Simulation summary

Compound & Symmetry & Case & Theory & Remark & Result & observed \\
\hline
Na2SrGeS4 & I-42m & - & PET-OMAD-S (machine-learned potential) & - & formation energy from the elements -1.17 eV/atom & - \\
ordered GaP$_{0.5}$As$_{0.5}$ & R3m, rhombohedral & neutral Ga-on-As antisite defect (site 2 of 2), 32-atom cell, chemical potentials of the pure elements & GGA-PBEsol & doubtful: it includes the strain energy of another functional's geometry & ΔE$_{f}$ 1.71 eV & - \\
NbTaO$_{5}$ & P1, triclinic & Sn-on-Nb substitution, 1/4 substitution & GGA-PBE & - & unit-cell edge length a 3.882 Å; unit cell dimension b 3.914 Å; cell length c 6.880 Å; mean dopant-site bond length (CN = 6) 2.078 Å; volumetric strain based on volume per atom 0.738 % & - \\
B2NP & P3m1 & (11-20) surface, 7.2 Å film & HSE06@PBE & - & calculated E$_{g}$ (direct) 1.983 eV & - \\
ordered H$_{2}$Cd$_{0.5}$Zn$_{0.5}$O$_{2}$ & P2/m, monoclinic & nanosheet, 2-layer & HSE06@PBE & - & electron affinity 1.58 eV & - \\
CoAl7 & P2/m & (110) surface, 4.8 Å film & r²SCAN & doubtful & density of states within about 0.2 eV of the Fermi energy 0.334 states/eV per atom & - \\
LuTaO4 & Pc & (010) surface, 15.3 Å film & GGA-PBE & - & film thickness measured between the outermost atomic centers 14.95 Å; shortest interatomic distance 1.840 Å & - \\
PdPtSi & F$\bar{4}$3m, cubic & Ag-on-Pd substitution, 1/8 substitution & PET-OMAD-S (machine-learned potential) & - & substitution energy E$_{sub}$ 1.64 eV & - \\
InZr$_{2}$C MAX phase & - & neutral Zr-on-In antisite defect, 32-atom simulation cell & GGA-PBEsol & - & density of states within about 0.4 eV of the Fermi energy 0.462 states/eV per atom & - \\
orthorhombic ZnGeN2 & Pna21 & - & GGA-PBE & - & calculated E$_{g}$ 1.91 eV & band gap = 3.3 eV (orthorhombic, direct) \\
ordered Hf$_{0.5}$Zr$_{0.5}$O$_{2}$ & P2$_{1}$, monoclinic & - & SevenNet-l3i5+D3(BJ) (machine-learned potential) & - & formation energy from the elements -3.52 eV/atom & - \\
AlGaAu & R$\bar{3}$m, rhombohedral & neutral native Al interstitial, 24-atom simulation cell & GGA-PBE & - & density of states within about 0.4 eV of the Fermi energy 0.284 states/eV per atom & - \\
zinc-blende BiGa & F$\bar{4}$3m, cubic & (110) slab, t$_{film}$ = 9.0 Å & GGA-PBE & doubtful: the gap is so narrow that the bands may be crossed or inverted & calculated E$_{g}$ (direct) 0.247 eV & - \\
InI & Cmcm & (100) surface, 4.7 Å film & r²SCAN & - & electron affinity 3.22 eV & - \\
Ni$_{2}$Co$_{2}$YB & C222, orthorhombic & - & GGA-PBEsol & - & mixing energy relative to YNi$_{4}$B and YCo$_{4}$B in the P6/mmm structure 8.592 meV atom⁻¹ & - \\
Ga8Se7S & Cm & sheet, 1 layer & PBE+D3(BJ) & doubtful & electron affinity 3.86 eV & - \\
Co & - & (10$\bar{1}$0) thin film, ~11 Å thick, outermost Co replaced by Rh & GGA-PBE & - & calculated E$_{g}$ 0.00 eV & - \\
OsTiP & P31m, trigonal & neutral interstitial He atom, 27-atom simulation cell & r²SCAN & - & density of states within about 0.4 eV of the Fermi energy 0.449 states/eV per atom & - \\
HgZnTe2 & P-4m2 & - & GGA-PBEsol & - & bulk modulus B$_{0}$ 45 GPa & - \\
MoSeTe & P63mc & sheet, 2 layers & rev-vdW-DF2 & doubtful & electron affinity 3.69 eV & - \\
Ni$_{2}$Fe & I4/mmm, tetragonal & (110) slab, t$_{film}$ = 7.1 Å & GGA-PBE & - & workfunction 4.61 eV & - \\
Al$_{5}$Mo & P6$_{3}$22, hexagonal & (10$\bar{1}$0) slab, t$_{film}$ = 8.5 Å & GGA-PBEsol & - & density of states within about 0.2 eV of the Fermi energy 0.512 states/eV per atom & - \\
Hf$_{3}$Ge$_{2}$ & P4/mbm, tetragonal & neutral vacant Ge site, 40-atom simulation cell & r²SCAN & - & average outward movement of the atoms coordinating the defect site -0.012 Å; displacement d$_{max}$ of the most displaced host atom 0.098 Å & - \\
3R-MoS2 & R3m & sheet, 2 layers & DFT-LDA & doubtful & electron affinity 4.32 eV & MoS2 (P63/mmc): electron affinity = 4 eV \\